Calculated properties

crystal	symmetry	case	method	remark	electron band mass [m_0]
Al<sub>2</sub>Zn<sub>3</sub>Te<sub>6</sub>	R3	-	DFT (LDA)	-	0.12
VMgO<sub>3</sub>	Cmcm	-	MS1	-	2.25
Zn<sub>2</sub>Cd<sub>8</sub>SeS<sub>7</sub>Te<sub>2</sub>	C2	-	GLLB-SC	-	0.13
CsKSc2Te4	C2/m	-	DFT (r2SCAN)	doubtful	0.71
InGa2Te3	Cm	sheet, 2 layers	r2SCAN+rVV10	-	0.27
PbGaIO<sub>6</sub>	P312	-	optPBE-vdW	-	0.48
SnZrSe<sub>4</sub>	Cmc2<sub>1</sub>	two-dimensional structure, 2-layer-thick film	rVV10	-	0.51
AlGaSe<sub>3</sub>	C2/m	two-dimensional structure, layer number N = 1	rev-vdW-DF2	-	0.24